crystal, symmetry, method, result, observed
TiO, P-62m, r2SCAN+rVV10, formation energy -2.9 eV/atom, "TiO (cubic, Fm-3m): formation enthalpy -518.6 kJ/mol (298 K)"
Sr2LaF7, No. 79, r2SCAN, net magnetic moment 0.0 μB/atom, -